At the hybrid DFT (HSE06) level, one Cl atom replacing one O atom in a-InGaZnO4 at a reduced density of 4.75 g/cm³ (remark: a learned potential made the glass; not checked against measurements; the sites that gave a value needn't be typical) shows a standard deviation over sites of the Fermi level, counted upwards from the conduction band minimum, at which the ion takes two electrons and parts into a neutral O vacancy and a distant ion (charge +1) of 0.22 eV.